Simulation summary

non-crystalline SiO$_{2}$, one Kr atom, diffusion bottleneck of a single cell, in an Si9O9 ring, centered 2.58 Å from the closest atom of the guest-free glass, closest contact d(Kr–O) = 2.84 Å by transition-state theory on r²SCAN+rVV10 (remark: not checked against measurements; a learned potential made the glass; may hold only below about 10^5 Pa; uncertain by an order of magnitude or more) => log10 of the permeability in mol/(m s Pa) (that cell's, dilute gas, 25 °C) -19.9